Computed values

compound	symmetry	theory	remark	energy required to release solid Te [eV atom⁻¹]
LaBiTe	Pnma	r2SCAN	the crystal is unstable	1.49
AcAuTe	Pnma	r2SCAN	the crystal is unstable	1.19